First-principles data

* antiparallel bilayer SnSe2 halfway between the AbC AcB and AbC BaC stackings, sites labeled bottom to top, uppercase for anions, carriers induced equally by top and bottom gates, Fermi-Dirac occupations at 300 K, frozen geometry: rev-vdW-DF2 with spin-orbit coupling (remark: not checked against measurements) electronic free energy relative to AbC AcB stacking with 3×10¹³ holes per cm² 26.12 meV per unit cell, electronic free energy relative to AbC AcB stacking with 1×10¹³ holes per cm² 25.98 meV per unit cell, electronic free energy relative to AbC AcB stacking with 0.3×10¹³ holes per cm² 25.86 meV per unit cell, electronic free energy relative to AbC AcB stacking with no carriers 25.80 meV per unit cell, electronic free energy relative to AbC AcB stacking with 0.3×10¹³ electrons per cm² 25.27 meV per unit cell, electronic free energy relative to AbC AcB stacking with 1×10¹³ electrons per cm² 24.14 meV per unit cell